Calculated properties

| compound | space group | theory | theoretical density [g cm⁻³] | energy relative to competing phases [meV/atom] | E_coh [eV per atom] | DOS at E_F [per eV per atom] |
|---|---|---|---|---|---|---|
| Ba2PdGa7 | P-4m2 | DFT (r2SCAN) | 6.54 | 22 | 3.35 | 0.47 |
| hexagonal intermetallic Na2MgTl | #194 | DFT (r2SCAN) | 3.99 | 32 | 1.56 | 0.52 |